Calculated properties

## elementary step IrHCl2* + H* → IrCl2* + H2* on Ir(111)
harmonic transition-state theory on optB88-vdW//rev-vdW-DF2 results
remark: the same calculation in rev-vdW-DF2 missed its lab check on barriers; only an estimate, as no saddle converged
log10 of the forward reaction rate per site in s⁻¹ at unit coverages and 200 °C: 1.8
log10 of the forward reaction rate per site in s⁻¹ at unit coverages and 300 °C: 4.3
log10 of the forward reaction rate per site in s⁻¹ at unit coverages and 400 °C: 6.0

## zinc-blende GaP (F-43m), Ru on Ga's site
r2SCAN with HSE06 band edges results
remark: less sure for a partly filled d or f shell
(+1/0) CTL above the VBM: 0.81 eV
(+1/0) CTL below the CBM: 1.44 eV
(0/-1) CTL above the VBM: 1.40 eV
(0/-1) CTL below the CBM: 0.86 eV

## interstitial H near the Si4O5N2/Si(001) interface, 1.3 Å into the Si from interface 1, bonded to 1 Si at charge +1, bonded to 1 Si at charge -1, Fermi level at the VBM of Si, against H2 molecules
r2SCAN results
remark: one site in one model; includes a wider rearrangement of the stack; its depth differs with its charge; not checked against measurements
defect formation energy in charge state +1: 0.13 eV

## ferroelectric orthorhombic phase of HfO2 with 25% Zr on cation sites, the dopants filling neighbouring cation layers perpendicular to [010] one after another, unstrained Hf24Zr8O64 supercell
LDA results
remark: not checked against measurements
average ion-clamped dielectric constant ε∞: 5.25

## F_O defect in melt-quenched amorphous InGaZnO4 (quench rate: 270 K/ps), O site with Zn–O = 1.93 Å and In–O = 2.06, 2.13 Å before defect formation
HSE06 results
remark: a learned potential made the glass; not checked against measurements; one site in one model
ΔE_rxn of O vacancy filling (½F2 reference, charge 0 → +1, EF = EC, negative when favored): -4.76 eV
ΔE_rxn of O vacancy filling (½F2 reference, charge +2 → +1, EF = EC, negative when favored): -4.56 eV

## gas-phase reaction CH2F⁻ → CH2 + F⁻
ωB97M-V//ωB97X-D3(BJ) results
remark: not checked against measurements
dissociation energy at 0 K: 2.05 eV

## dissociation of adsorbed CHNC(CH3)NC into adsorbed CNC(CH3)NC and H on Co(0001)
optB88-vdW//rev-vdW-DF2 results
remark: not checked against measurements
reaction energy with each species adsorbed separately: -0.53 eV

## L12 Ir3Zr
LAK results
remark: not checked against measurements
product of bulk resistivity and electron mean free path, ρ₀λ, for constant mean free path: 8.73 ×10⁻¹⁶ Ω m²

## Si vacancy on Rh-terminated Pnma Rh2Si(100), unreconstructed, termination with the lowest surface energy
RPBE results
remark: not checked against measurements
effective formation energy at 300 °C relative to the stoichiometric bulk crystal: 0.53 eV

## clean TiN (100) facet, inhibitor layer of pivalic acid (bound by tBuCOOH → C5H9O2* + ½ H2), surface cell area 1.78 nm²
rev-vdW-DF2//r2SCAN+rVV10 results
remark: r2SCAN+rVV10 missed its lab check on layers' densities and losses; its electronic state is in doubt
reaction energy per added molecule from 3.4 to 3.9 per nm²: -0.47 eV
reaction energy per added molecule from 3.9 to 4.5 per nm²: 0.69 eV

## dissociation of adsorbed RuO(C2H5)F3 into adsorbed RuO(C2H4)F3 and H on Ru(0001)
r2SCAN+rVV10//rev-vdW-DF2 results
remark: this method puts whole depositions too far uphill
reaction energy with each species adsorbed separately: -0.25 eV

## bare CoSi2(111), ending in a Si-Co-Si trilayer, C atom (bonded to 3 H and N; one of 8 alike) of intact adsorbed Hf(NMe2)4, coverage 0.91 per nm²
PBEsol ΔSCF on r2SCAN+rVV10 geometries results
remark: not checked against measurements
C 1s XPS chemical shift vs. C bonded to 3 H and N in tetrakis(dimethylamido)hafnium vapor with the work function of the adsorbate-free surface added: -0.36 eV

## a 5-layer stack of WS2 in AbA BcB CbC BaB AcA stacking, sites lettered from the bottom, anions in capitals
LDA results
remark: not checked against measurements
valence-band maximum (VBM) vs. vacuum above the slab: -5.395 eV
CB edge position vs. top vacuum level: -4.478 eV

## methyl-terminated amorphous SiO2 with residual OH (2.8 Si-CH3 and 1.4 OH per nm²), a model of SiOCH, reaction O-H* + AlCl3 → O-AlCl2* + HCl at a full inhibitor layer of (dimethylamino)trimethylsilane (bound by SiMe3(NMe2) + H* → SiC3H9* + C2H7N; 0.7 per nm²), surface cell area 1.45 nm²
ωB97M-V//r2SCAN+rVV10 results
remark: not checked against measurements; one patch of a glass that a learned potential made; the slab may have a lower form
energy of the separated products relative to the separated reactants: 0.52 eV

## reaction NiCl* → Ni* + Cl* on Ni-terminated δ-Ni2Si(100) (axes b < a < c)
harmonic transition-state theory on r2SCAN+rVV10//rev-vdW-DF2 results
remark: the same calculation in rev-vdW-DF2 missed its lab check on barriers
lg(k_fwd/s⁻¹) at 200 °C: 8.9
lg(k_fwd/s⁻¹) at 300 °C: 9.5
lg(k_fwd/s⁻¹) at 400 °C: 10.0
log10 of the site-normalized backward rate constant in s⁻¹ at unit coverages, 300 °C: 11.7

## N_O defect in a-In-Zn-O (In/Zn = 1/1), EF = E_CBM, chemical potentials from ½N2 and ½O2, O site with Zn–O bonds of 1.95 and 2.08 Å and In–O bonds of 2.07 and 2.14 Å before substitution
r2SCAN results
remark: a learned potential made the glass; not checked against measurements, and a related check on crystals missed; a single hole may be bound too weakly; one site in one model
formation energy in charge state 0: 4.81 eV

## Al3Ru2 (No. 139), Os2Al3-type, uniaxial tension along [100], other stress components relaxed
r2SCAN results
ρv² of the slowest elastic wave at 12.5% elongation: 30.7 GPa

## (001)-oriented polar orthorhombic Hf0.5Zr0.5O2 (space group Pca2_1) between short-circuited (110)-oriented tungsten electrodes, 8 cation planes thick, ordered alloy, bcc W strained to fit the film, abrupt single-domain model, polarization counted from cubic fluorite, with 1/6 O removed for each outermost cation at its top interface, polarized away from the top interface
PBEsol on r2SCAN+rVV10 geometries results
remark: the same calculation in HSE06 missed its lab check
Φn (P pointing away from the interface): 1.33 eV
electron Schottky barrier height with polarization pointing toward the interface: 1.62 eV
p-type Schottky barrier with polarisation pointing away from the interface: 2.72 eV
hole Schottky barrier height with polarization pointing toward the interface: 2.43 eV

## rutile TiO2 with 1 Ga for Ti and 1 V for Ti in 8 formula units, lowest arrangement found, stress-free, space group P1, the ideal rutile cell's axes a ≤ b
PBEsol on r2SCAN+rVV10 geometries results
remark: not checked against measurements
mean Ga Born charge Z* parallel to a: 3.75 e
mean Born effective charge Z*bb of Ga: 3.49 e
average c-axis Born charge of gallium: 4.56 e
mean O Born charge Z* parallel to a: -2.70 e
mean Born effective charge Z*bb of O: -2.74 e
average c-axis Born charge of oxygen: -3.31 e

## decomposition of SiH4* into SiH3* and H* over Si-terminated C54 TiSi2(111) with CH3CH(CH3)O preadsorbed at 4.4 × 10¹⁴ cm⁻², supercell area of 1.36 nm²
optB88-vdW//rev-vdW-DF2 results
remark: the same calculation in rev-vdW-DF2 missed its lab check on clean surfaces' barriers; the layer has a lower arrangement that the search missed; the surface itself rearranges; counts from the reactant's rearranged layer; the top may be too high, as its layer is in a higher form than the reactant's; the search may have missed a lower arrangement of the layer; the clean surface's value is doubtful; it binds differently on the clean surface
ETS(covered) − ETS(clean), both relative to the gas phase: 0.96 eV

## electron-attachment-induced cleavage of vapor-phase SnCl2I2 into neutral SnCl2I and the atomic iodine anion
CCSD(T)//ωB97X-D3(BJ) results
remark: not checked against measurements
thermochemical onset at 0 K: -0.58 eV

## amorphous ternary oxide containing gallium and zinc in a mole ratio of 1 to 1, O atom (bonded to 2 Ga and 1 Zn at 1.81 to 1.99 Å), pristine, quenched model 2
r2SCAN with semicore states results
remark: such values missed their lab check; a learned potential made the glass
oxygen-17 quadrupolar coupling C_Q: 6.09 MHz

## AlH2(N(CH3)3) on the Al-termination of RuAl(100)
RPBE//rev-vdW-DF2 results
remark: the same calculation in rev-vdW-DF2 missed its lab check
formation energy ΔEf with respect to solid aluminum and gaseous CH4, NH3 and H2: 2.85 eV

## Al(CH3)2Cl2* + ScCl2* → Al(CH3)Cl2* + Sc(CH3)Cl2* on Al3Sc(111) (Al/Sc termination)
RPBE//rev-vdW-DF2 results
remark: the saddle is only one stage's, and another may be higher; DFT didn't follow the whole path
reaction barrier referenced to the separately adsorbed reactants: 0.88 eV